1. Al2Cu (#71), Ga_Al defect, 1-in-18 replacement: LDA density of states N(E) averaged over approximately EF ± 0.4 eV 0.337 states/eV per atom
2. Nb2P2SeS (#5): PBE (remark: doubtful: the average over energy may be far from the value at the Fermi level itself, and can even change the other way) density of states N(E) averaged over approximately EF ± 0.4 eV 0.512 states/eV per atom
3. C15 ScIr2, Lu_Sc defect, 1-in-8 replacement: LDA density of states N(E) averaged over approximately EF ± 0.4 eV 0.795 states/eV per atom
4. Hf2Ta3C5 (#12): PBEsol density of states N(E) averaged over approximately EF ± 0.4 eV 0.260 states/eV per atom
5. YAuPb (F-43m), neutral Au vacancy, 24-atom cell: r2SCAN density of states N(E) averaged over approximately EF ± 0.4 eV 0.183 states/eV per atom
6. Ag5CuSn2 (#11): r2SCAN (remark: doubtful) density of states N(E) averaged over approximately EF ± 0.4 eV 0.234 states/eV per atom
7. Cu3Au-type ScPt3, neutral N_i defect, 32-atom host supercell: PBE density of states N(E) averaged over approximately EF ± 0.4 eV 0.505 states/eV per atom
8. Re7B3 (P63mc), neutral Re interstitial, 40-atom cell: PBE density of states N(E) averaged over approximately EF ± 0.4 eV 0.507 states/eV per atom
9. FeAl2B6 (R-3m), Ge substituting for Al, 25% Ge: PBE density of states N(E) averaged over approximately EF ± 0.4 eV 0.245 states/eV per atom, spin polarization around the Fermi energy 16.43 %, total magnetic moment per cell 2.977 Bohr magnetons, largest on-site spin moment 1.768 Bohr magnetons
10. SrPb3 (#221): PBE+D3(BJ) density of states N(E) averaged over approximately EF ± 0.4 eV 0.407 states/eV per atom
11. TiMo3N4 (P-6m2), neutral Ti vacancy, 32-atom cell: PW91 density of states N(E) averaged over approximately EF ± 0.4 eV 0.413 states/eV per atom
12. CoPt3Ge2Si2 (#6), neutral Pt_Co defect, 32-atom host supercell: r2SCAN density of states N(E) averaged over approximately EF ± 0.4 eV 0.247 states/eV per atom
13. NiSi (Pmmn), Zn substituting for Ni, under +0.75% of biaxial strain in the (001) plane, 12.5% Zn: PBE density of states N(E) averaged over approximately EF ± 0.4 eV 0.385 states/eV per atom
14. D03-ordered triiron aluminide: PBE density of states N(E) averaged over approximately EF ± 0.4 eV 0.984 states/eV per atom, spin polarization around the Fermi energy -22.50 %, largest on-site spin moment 2.265 Bohr magnetons; vs experiment: ordered moment 2.14 μB (D03, for Fe, the other Fe site, not Fe1)
15. Ni (Fm-3m), Zn substituting for Ni, 1 in 27: PBE density of states N(E) averaged over approximately EF ± 0.4 eV 1.499 states/eV per atom, spin polarization around the Fermi energy -65.46 %, total magnetic moment per cell 15.61 Bohr magnetons, largest on-site spin moment 0.660 Bohr magnetons
16. CoNiB2 (#38), neutral V_Co defect, 24-atom host supercell: PBE density of states N(E) averaged over approximately EF ± 0.4 eV 0.450 states/eV per atom, spin polarization around the Fermi energy -1.63 %
17. Zr2Ir (#140), Ag_Ir defect, 1-in-8 replacement: LDA density of states N(E) averaged over approximately EF ± 0.4 eV 1.165 states/eV per atom
18. ZrWMo2Si4 (Pmm2), Ta substituting for W, 1 in 4: r²SCAN+SOC density of states N(E) averaged over approximately EF ± 0.4 eV 0.452 states/eV per atom
19. Hf2Ti2AlN3 (#194): r2SCAN density of states N(E) averaged over approximately EF ± 0.4 eV 0.265 states/eV per atom
20. HfTa2C3 (I4/mmm), P substituting for C (next to 4 Hf and 2 Ta), 1 in 15: PBEsol density of states N(E) averaged over approximately EF ± 0.4 eV 0.308 states/eV per atom
21. Ta2Nb2AsP3 (C2), Si substituting for P (next to 4 Nb and 2 Ta), 16.7% Si: PBEsol (remark: doubtful) density of states N(E) averaged over approximately EF ± 0.4 eV 0.324 states/eV per atom
22. Ti2InN (P63/mmc), Zn substituting for In, 1 in 8: PBEsol density of states N(E) averaged over approximately EF ± 0.4 eV 0.490 states/eV per atom
23. hafnium nitride (HfN) (#194), neutral V_N defect, biaxially strained by +1% in the (0001) plane, cell of 36 atoms: PBEsol density of states N(E) averaged over approximately EF ± 0.4 eV 0.256 states/eV per atom
24. inverse Heusler Mn2CoSi: PBEsol (remark: doubtful) density of states N(E) averaged over approximately EF ± 0.4 eV 0.691 states/eV per atom, largest on-site spin moment 2.658 Bohr magnetons